Computed values

| compound | symmetry | case | method | remark | highest-frequency Γ mode without LO–TO splitting [1/cm] |
|---|---|---|---|---|---|
| monoclinic Ti2TaW5 intermetallic | C2/m | +3% biaxial strain in the (001) plane | PET-OMAD-S (machine-learned potential) | without LO-TO splitting | 291 |